According to DFT (r2SCAN), delta-FeAl3Si2 (space group Pbcn) has a Δ_SC of 0.32 meV, a spread in the pairing gap Δ of 40 %, a superconducting London penetration depth of 89 nm, a coherence length of 160 nm, a phonon-enhanced Sommerfeld coefficient of 6.4 mJ/(K² mol of formula units) and a density of states at the Fermi level for both spins of 0.30 per eV per atom.
According to r2SCAN+rVV10 and r2SCAN, MoTeSe (space group R3m) has a C11 of 155 GPa, a C12 of 38.1 GPa, a C13 of 14.7 GPa, a C33 of 43.1 GPa, a C44 of 16.5 GPa and a C14 of 4.0 GPa.